Calculated properties

At the r²SCAN+rVV10 level, Hf3Ta2C4 (P-3m1, trigonal) (partner: Cu(111)) shows an interfacial adhesion work W_adh with Cu(111) at the r²SCAN+rVV10 level of 2.71 J/m².

At the r²SCAN+rVV10 level, Lu2Zr4Ga3N3 (Cmcm, orthorhombic) (partner: Cu(111)) shows an interfacial adhesion work W_adh with Cu(111) at the r²SCAN+rVV10 level of 3.96 J/m² and a ratio of work of adhesion to work of cohesion for the interface with Cu(111) (DFT, r2SCAN+rVV10) of 1.06.

According to r²SCAN+rVV10, Lu2Hf2Ti2Ga3N3 (Cmc21) (partner: Cu(111)) has an interfacial adhesion work W_adh with Cu(111) at the r²SCAN+rVV10 level of 3.99 J/m² and a ratio of work of adhesion to work of cohesion for the interface with Cu(111) (DFT, r2SCAN+rVV10) of 1.07.

According to r²SCAN+rVV10, Lu2AgGa3 (P3m1, trigonal) has an interfacial adhesion work W_adh with Cu(111) at the r²SCAN+rVV10 level of 2.62 J/m² and a ratio of work of adhesion to work of cohesion for the interface with Cu(111) (DFT, r2SCAN+rVV10) of 0.70.

According to r²SCAN+rVV10, Co3Si6H (P-3m1) (partner: Cu(111)) has an interfacial adhesion work W_adh with Cu(111) at the r²SCAN+rVV10 level of 2.00 J/m², a ratio of work of adhesion to work of cohesion for the interface with Cu(111) (DFT, r2SCAN+rVV10) of 0.54 and a r2SCAN+rVV10 interfacial energy with Cu(111) of 0.27 J/m².